Calculated properties

compound  symmetry  case  method  remark  result
Ta2Al3C4  P63/mmc  -1% biaxial strain in the (11-20) plane  DFT (PBEsol)  -  average volume per atom 10.9 Å^3/atom
trigonal CdHgSTe  P3m1  -  PBE0  doubtful: the run may have ended in a false, metastable or unconverged electronic or spin state  computed band gap 0.67 eV